Formula, Symmetry, Method, Result
NH4VO(PO4)·H2O, P21, r2SCAN+U+rVV10, average Bader volume per N atom 15.5 Å³; average Bader volume per H atom 2.2 Å³; average Bader volume per V atom 7.5 Å³; average Bader volume per P atom 2.8 Å³; average Bader volume per O atom 15.9 Å³
monoclinic CsPdSe, C2/m, r2SCAN+rVV10, average Bader volume per Cs atom 37.9 Å³; average Bader volume per Pd atom 22.4 Å³; average Bader volume per Se atom 33.3 Å³
monoclinic ordered Ta₀.₅Nb₂.₅C₂, C2/m, r2SCAN, average Bader volume per Ta atom 10.6 Å³; average Bader volume per Nb atom 14.9 Å³; average Bader volume per C atom 11.3 Å³
triclinic C₁₅H₉I₂N, P-1, r2SCAN+rVV10, average Bader volume per C atom 10.6 Å³; average Bader volume per H atom 6.8 Å³; average Bader volume per N atom 16.2 Å³; average Bader volume per I atom 45.8 Å³